DFT results

Ga₂Al₂N₃As (space group Pmm2, no. 25) / HSE / E_f -0.63 eV per atom
SbInS₃ (space group R3c, no. 161) / r²SCAN / elastic stiffness coefficient c44 5.74 GPa
K2SrSiO4 (space group I-42m) / GGA-PBEsol / E_f -2.39 eV per atom
SrCaSb (space group I4/mmm, no. 139) / LDA+SOC / volume 31.9 Å3/atom
Zr₅Ru₃ (space group P4/mmm, no. 123) / GGA-PBEsol / volume 18.0 Å3/atom
YNi2Al (space group P63/mmc) / MACE-MPA-0 (machine-learned potential) / Voigt–Reuss–Hill shear modulus 48.55 GPa / VRH Young's modulus 122.3 GPa / elastic stiffness coefficient c11 166.9 GPa / elastic stiffness coefficient c12 66.44 GPa / elastic stiffness coefficient c13 46.01 GPa / elastic stiffness coefficient c33 124.7 GPa
BaScCuSe₃ (space group Cmcm, no. 63) / PET-MAD-S 1.6 (machine-learned potential) / lowest optical-branch frequency at the BZ center (negative for an imaginary mode) 54.69 cm^-1 / average κ_L at 300 K 2.405 W/mK / lattice thermal conductivity (κ_xx + κ_yy + κ_zz)/3 at 300 K with one isotope per element 2.429 W/mK
CdSiN₂ (space group I4̄2d, no. 122) / vdW-DF2 / volume 12.7 Å3/atom